Calculated properties

When O_i in an m-HfO2(001) stack with Ti3AlC(001) electrodes on both sides (interface 1, 4.1 Å on the electrode side, density per area 7.5×10¹³ cm⁻²) is calculated with HSE06 hybrid DFT (remark: one site in one model; run without spin), the q_B(O), the net Bader charge is -1.67 e.
We ran HSE06 on r2SCAN geometries on an O atom (bonded to 2 Ga and 2 Zn at 1.84 to 2.33 Å) in InGaZnO4 quenched into the amorphous state at 270 K ps⁻¹ (non-defective cell, melt-quench realization 6) (remark: such values missed their lab check; a learned potential made the glass) and found that its ¹⁷O C_Q is 3.09 MHz.
When single Cu atom on freestanding pristine monolayer 1T-HfS2 is calculated with r2SCAN+rVV10 (remark: this method missed its lab check; may not be converged), the energy of the transition state for crossing the sheet, with the free atom as zero is -0.15 eV and the transition-state energy for passing through the sheet, relative to bulk Cu is 3.99 eV.
When the reaction CH2CHCH2(a) → CH2CHCH(a) + H(a) on IrSi(011), Si termination, b < a < c axis convention is calculated with RPBE//rev-vdW-DF2, the E_TS − E_IS, with the adsorbed reactant as initial state is 1.26 eV.
When CH2(ads) on β-Mo2N(001) (Mo/N-term.) is calculated with RPBE//rev-vdW-DF2 (remark: the same calculation in rev-vdW-DF2 missed its lab check), the E_form using CH4 gas and H2 gas as references is 1.02 eV.
We ran PBE0-D3(BJ)//ωB97X-D3(BJ) on the dipolar dissociation (DD) channel e⁻ + AlCl2(NiPr2) → Cl⁻ + [AlCl(NiPr2)]⁺ + e⁻ (gas phase) (remark: not checked against measurements) and found that its thermochemical threshold E_th(0 K) is 7.67 eV.
We ran r2SCAN ΔSCF on r2SCAN+rVV10 geometries on an N atom (bonded to 2 C and Zr; one of 2 alike) of intact adsorbed ZrCp(NMe2)3 on a-HfO2 with OH coverage of 6.7 nm⁻² (adsorbed at a surface density of 0.84 × 10¹⁴ per cm²) (remark: its lab check passed, but had no case like this; one small patch, and a learned potential made the glass; a bond of the surface opens) and found that its N 1s core-level binding energy (CLBE, from the surface's pre-adsorption vacuum level, aligned to one measured peak) is 401.96 eV.
We ran r2SCAN+rVV10//rev-vdW-DF2 on Ti(NH2)Cl3(ads) → Ti(NH2)Cl2(ads) + Cl(ads) on TiN(100) with mixed N/Ti termination (remark: the same calculation in rev-vdW-DF2 missed its lab check) and found that its E_TS − E_IS, with the adsorbed reactant as initial state is 1.24 eV.
We ran transition-state theory on r2SCAN+rVV10 on tetrakis(dimethylamido)hafnium adsorbed on a full inhibitor layer of p-toluidine (bound by toluidine → C7H8N* + ½ H2; 2.0 per nm²), less one molecule per cell, on bare tungsten(110) (10 Pa gas pressure, 1.48 nm² cell) (remark: not checked against measurements; with estimated vibrations) and found that its log10 of the equilibrium fractional coverage of the molecular (non-dissociated) precursor state at 250 °C, ignoring its reactions is -7.7.
When C in an interstitial position next to a substitutional Te atom in c-silicon (charge +2, C1 symmetry, atom: the defect's C, with 4 Si as neighbours) is calculated with r2SCAN meta-GGA, the on-site IFC along the stiffest principal axis (rest of the lattice fixed) is 25.9 eV/Å², the second-largest eigenvalue of the single-atom Hessian (all other atoms frozen) is 17.6 eV/Å² and the self-force constant along the softest principal axis with the rest of the lattice frozen is 8.59 eV/Å².
When the dissociation of adsorbed CHCC into adsorbed CH and C2 on the Si-terminated NiSi2(111) surface is calculated with rev-vdW-DF2 (remark: not checked against measurements), the surface reaction energy ΔE, each adsorbate in its own cell is 1.01 eV.
We ran r2SCAN+rVV10 with HSE06 band edges on interstitial As in α-SnO [P4/nmm] (with the pure elements as reservoirs) (remark: an unsure finite-size correction; a lower state may be missing; not checked against measurements) and found that its formation energy (E_F = E_g/2) is 2.81 eV and its favored charge state for the Fermi level at the gap center is 0.00 e.
We ran harmonic transition-state theory on rev-vdW-DF2 on the dissociation of adsorbed CH3C(C)CH3 into adsorbed CH3C(C)CH2 and H on Mo(110) (remark: this method missed its lab check on barriers) and found that its log10(k_f/s⁻¹) at 200 °C is 9.3, its log10(k_f/s⁻¹) at 300 °C is 9.9, its log10(k_f/s⁻¹) at 400 °C is 10.3 and its log10 of the reverse rate coefficient in s⁻¹ per surface site at 300 °C, for unit coverages of the reacting species is 3.6.
When the reaction Si-O + H2S → Si-SH + H-O of one molecule with one Si-O bond in OSG network (SiCOH) of composition Si27C18O45H54 with 1.5 silicon atoms per CH3 group (single typical site: bond length 1.63 Å, Si under attack with 3 O and 1 C neighbors, departing O with 2 Si neighbors and a bond angle of 148°) is calculated with transition-state theory on r2SCAN+rVV10 (remark: not checked against measurements; the glass is a bond-switching model; rough, as the saddle's unstable mode wasn't resolved; no tunnelling or back reaction), the log10 of the attempt frequency in s⁻¹ at 25 °C, including the zero-point energy factor is 11.6, the log10 rate coefficient (s⁻¹, molecule already at the bond, 400 °C) is -3.7, the log₁₀ of the pseudo-first-order rate constant per bond in s⁻¹, in equilibrium with gas at 1 bar and 400 °C is -11.0, the log10 of the attempt frequency in s⁻¹ at 400 °C, including the zero-point energy factor is 11.5, the log10 rate coefficient (s⁻¹, molecule already at the bond, 900 °C) is 2.7 and the log₁₀ of the pseudo-first-order rate constant per bond in s⁻¹, in equilibrium with gas at 1 bar and 900 °C is -4.2.
When V_Al–V_Al divacancy in aluminum (Al) [Fm-3m] is calculated with r2SCAN meta-GGA (remark: not checked against measurements), the migration volume is 0.0 Å^3, the attempt frequency from Vineyard theory is 18 THz and the modulus of the transition state's imaginary vibrational frequency is 1.5 THz.
We ran r2SCAN+rVV10 on H-covered Cu(111) at a coverage of 27.3 H atoms/nm², starting from the clean surface (surface area of 0.66 nm² per cell) (remark: a rebuilt layer, which a real surface needn't reach) and found that its n_bb,broken per simulation cell is 16.
When the gas-phase ion-pair formation e⁻ + TaCl4(OiPr) → TaCl3(OiPr)⁺ + Cl⁻ + e⁻ is calculated with PBE0-D3(BJ)//ωB97X-D3(BJ) (remark: not checked against measurements), the thermochemical threshold E_th(0 K) is 6.63 eV.
We ran CCSD(T)//PBE0-D3(BJ) on the gas-phase reaction [GaMe2Cl]2 → 2 GaMe2Cl and found that its dissociation enthalpy ΔH at 298 K is 108.4 kJ/mol.
We ran HSE06 hybrid DFT on C in an interstitial position in beta-silicon nitride (charge state 0, S = 1, approximately Cs symmetry) and found that its integrated spin density summed over all C sites is 0.11 electrons, its integrated spin density summed over all N sites is 1.70 electrons and its integrated spin density summed over all Si sites is 0.19 electrons.
We ran ωB97M-V//PBE0-D3(BJ) on the gas-phase reaction W(OMe)6 + H2O → W(OH)(OMe)5 + MeOH (remark: not checked against measurements) and found that its ΔrH(298 K) is 14.9 kJ/mol, its ΔG (298 K, 1 bar) is 7 kJ/mol, its ΔG (500 K, 1 bar) is 0.0 kJ/mol and its ΔG (700 K, 1 bar) is -7 kJ/mol.
We ran ωB97M-V//ωB97X-D3(BJ) on gaseous AlH(hmds) (name: (bis(trimethylsilyl)amido)hydridoaluminium) (remark: not checked against measurements) and found that its adiabatic ionization potential with rearrangement of the cation is 5.48 eV.
When a Ga atom (neighbours O at 1.85, 1.87, 1.93, 1.97 and 2.02 Å; nearest metal Ga at 2.99 Å) in amorphous In-Ga-Zn oxide (In:Ga:Zn = 2:1:1) (defect-free, quenched sample 2) is calculated with r2SCAN meta-GGA (remark: not checked against measurements; a learned potential made the glass), the Ga 1s BE shift (initial state only) vs. mean Ga BE of the defect-free film is -0.14 eV.
When the aqueous reaction HF + Si(OH)3(OSiF(OSi(OH)3)2) → Si(OH)4 + Si(OH)3(OSiF2(OSi(OH)3)) (1 mol dm⁻³ in pure water, undissociated forms, no explicit solvent) is calculated with LC-ωPBE-D3(BJ)/SMD//B3LYP-D4 (remark: checked against only a few measurements; the continuum hydrates HF too weakly), the G(products) − G(reactants) at 25 °C is -10.3 kJ/mol.
When an O vacancy with added N near the interface of amorphous Al2O3 on amorphous SiO2 (1.2 Å into the amorphous Al2O3 from interface 1) is calculated with HISS (remark: one site in one model; the same calculation in HSE06 missed its lab check), the defect level (0/-1) above E_V of a-Al2O3 is 3.03 eV.